amorphous InGaZnO4 (a-InGaZnO4), O atom (bonded to 2 In and 2 Zn; 2.82 Å from the defect) at an O vacancy holding one H (charge +1; as H on metal; the missing O was bonded to 3 In and 1 Ga; nearest metals In at 2.1 Å, In at 2.2 Å, Ga at 2.3 Å, In at 2.3 Å and Ga at 3.3 Å) / r2SCAN meta-GGA (remark: not checked against measurements; a learned potential made the glass; without the cell's charged background, about 0.2 eV higher per unit of positive charge; with the core hole its sign may differ) / initial-state O 1s core-level binding energy shift relative to the O average in the defect-free film -0.39 eV / initial-state chemical shift of the O 1s XPS binding energy from the same atom's defect-free value 0.17 eV
reactant complex of the gas-phase reaction HN(CH3)2 + Si(OH)(OSiH3)3 → H2O + Si(OSiH3)3(N(CH3)2), singlet; second reactant: a molecular model of a lone silanol; surface modeled: silica / ωB97M-V//ωB97X-D3(BJ) (remark: not checked against measurements) / relative enthalpy at 298 K (vs. separated reactants) -29.5 kJ mol⁻¹
Cu2O(100) with 5.6 bridging OH/nm² (model of native copper oxide), reaction [C4H9S]* + Ru(EtCp)2 → EtCp* + [C4H9S]Ru(EtCp) (Ru(EtCp)2 = bis(ethylcyclopentadienyl)ruthenium) at a full inhibitor layer of butanethiol (bound by BuSH + OH* → C4H9S* + H2O; 5.6 per nm²), cell footprint 1.43 nm² / HSE06-D3(BJ)//r²SCAN+rVV10 (remark: not checked against measurements; a surface atom is drawn up, over an unknown barrier; an inhibitor lifts off the surface, over an unknown barrier; crowded by its periodic images; from a constrained structure, not a true saddle) / barrier height measured from the adsorbed state 6.87 eV
hexagonal vanadium disilicide [P6222], silicon atoms randomly occupying vanadium lattice sites, c = 3.2/100 per lattice site, or 10% relative to V sites only / r²SCAN on PBEsol geometries / g(EF), electronic density of states per atom at the Fermi level 0.49 states/(eV atom)
W adatom on W(1 ML)/Ru(0001), pseudomorphic / RPBE (remark: the same calculation in r2SCAN+rVV10 missed its lab check on metal adatoms; the added element's arrangement is assumed) / adatom adsorption energy, E_ads = E(slab+atom) − E(slab) − E(atom) -6.437 eV
bare rutile SnO2(110), reaction MoO2Cl2 → MoO2Cl* + Cl* (dissociative adsorption), 1.29 nm² cell / RPBE//r²SCAN+rVV10 (remark: not checked against measurements; sensitive to the slab's thickness) / precursor-state adsorption energy before reaction (negative = bound) -0.48 eV / energy of the product relative to the separated reactants -0.77 eV / energy of the product at the best site found, relative to the separated reactants -0.92 eV
periclase (magnesia), Mn-for-Mg substitution, q = +2, 3 unpaired spins / HSE06 hybrid DFT / direction-independent on-site spring constant k of manganese 28.8 eV/Å²
(101) face of alpha-cristobalite SiO2 carrying 4.9 hydroxyls per square nanometre as single silanols, C atom (in C8H21HfN2O2; bonded to 2 H, N and C; one of 2 alike) of the adsorbed product of the step O-Hf(NEtMe)3* + glycol → O-Hf(NEtMe)2(OCH2CH2OH)* + HNEtMe (earlier: Hf(NEtMe)4 binds at O-H and loses NEtMe as HNEtMe), at a coverage of 0.61/nm² / r²SCAN ΔSCF on r²SCAN+rVV10 geometries (remark: its lab check passed, but had no case like this; the product may have lower forms) / C 1s BE (vs. E_vac of the adsorbate-free surface, one-point calibration to experiment) 290.82 eV
BHOH* → BH* + OH* on Mo(111) / harmonic transition-state theory on optB88-vdW//rev-vdW-DF2 (remark: the same calculation in rev-vdW-DF2 missed its lab check on barriers) / log10 k_fwd (s⁻¹) at 200 °C 8.7 / log10 k_fwd (s⁻¹) at 300 °C 9.5 / log10 k_fwd (s⁻¹) at 400 °C 10.1 / common logarithm of the rate constant of the back reaction in s⁻¹ per site, at 300 °C and unit coverages 6.8
the reaction SiH2Cl* → SiH2* + Cl* on Si-terminated NbSi2(10-12) / harmonic transition-state theory on RPBE//rev-vdW-DF2 / log10 k_fwd (s⁻¹) at 200 °C 9.4 / log10 k_fwd (s⁻¹) at 300 °C 10.0 / log10 k_fwd (s⁻¹) at 400 °C 10.4 / common logarithm of the rate constant of the back reaction in s⁻¹ per site, at 300 °C and unit coverages 5.9
alpha-Al2O3 [R-3c], F on O's site, charge -1, atom: Al with 4 O at 1.86 to 2.42 Å and 1 F at 1.91 Å, 1.5 Å from the defect / HSE06 ΔSCF on r²SCAN geometries (remark: such values missed their lab check, which had only other elements) / Al 2p BE shift vs. pristine crystal -0.93 eV
C adsorbed on Pd(100), carbon coverage of 1.6 nm⁻², most stable position / RPBE on rescaled rev-vdW-DF2 geometries (remark: the same calculation in rev-vdW-DF2 missed its lab check on pure metals) / C adatom binding energy (gas reference: CH4 − 2 H2, exothermic negative) 1.17 eV